Crystal  Space group  System  Theory  Remark  Result  experiment
zircon-type lutetium phosphate  I41/amd  +3% axial strain along [001] at fixed cross-section  HSE06+BSE  doubtful  binding energy E_b of the lowest-energy direct exciton 1.719 eV; energy of the first bright exciton 6.011 eV; index of refraction at 589 nm (excitons included) 1.869  unstrained LuPO4 (I41/amd): refractive index = 1.675 (at 589 nm, in the basal plane)
TaNbRu3  Cmcm  -  r2SCAN+D3(BJ)-ATM  -  density of states within about 0.4 eV of the Fermi energy 0.620 states/eV per atom; E_mix (ref. Ta2Ru3 and Nb2Ru3, both I4/mmm) 0.752 meV per atom  -
orthorhombic antimony triselenide  Pnma  [001] axis strained uniaxially by +2%  r2SCAN+D3(BJ)  -  E_strain 1.035 meV per atom; uniaxial normal stress (compression negative) 0.578 GPa  -
GePb3C3Sn  Amm2  -  r²SCAN  -  density 8.382 g cm⁻³; average nearest-neighbor distance 2.351 angstrom; a-axis lattice constant 3.838 angstrom; lattice constant b 7.835 angstrom; cell parameter along the c axis 11.19 angstrom; average first-shell bond length around the Pb site 2.350 angstrom  -